Calculated properties

With r²SCAN+rVV10, we obtain for Hf2ZrSe6 in C2/m an elastic modulus c11 of 40.5 GPa, an elastic modulus c12 of 16.8 GPa, an elastic modulus c13 of 37.5 GPa, an elastic modulus c22 of 120 GPa, an elastic modulus c23 of 17.0 GPa and an elastic modulus c33 of 55.9 GPa.
Calculations on CrF5SZn in P1 with HSE yield a theoretical bandgap energy of 2.61 eV.